Calculated properties

compound; space group; system; method; remark; result
Cs2KRbAu4Se4; Imm2; +2% uniaxial strain along [100]; MACE-MPA-0 (machine-learned potential); doubtful: it relaxed to a cell whose proportions differ from the given one's by over 8%; volume per atom 38.4 Å³ per atom
TiRhAl2; P4mm; -; LAK; doubtful: it includes the strain energy of another functional's geometry; E_form -0.61 eV per atom
Al5As3N2; R3m; -; HSE03; -; density of electronic states g(E) within roughly 0.2 eV on either side of the Fermi level 0.049 states/eV per atom
Cs2F6MoNa; Fm-3m; -; r2SCAN; -; volume per atom 17.2 Å³ per atom
Au5Mo; C2/m; -; PBEsol+DMFT; -; "largest paramagnetic-state d-shell local moment at long times 1.231 μ_B; maximum instantaneous local moment of a d shell 2.239 μ_B; quasiparticle mass renormalization 2.052"
F3O3Rb3W; R3; -; r2SCAN; -; volume per atom 19.0 Å³ per atom
La4N2S3; C2/c; uniaxial strain ∥ [010]: -1.5%; HSE06; -; calculated direct band gap 2.693 eV
GaN4Sc2Y; R3m; using the Sc2InGaN4 cell parameters; r2SCAN; -; "lowest ω_opt(Γ) (< 0 if imaginary) 106.4 cm-1; average electronic part of the relative permittivity 8.871; long-wavelength index of refraction (isotropic average) 2.978"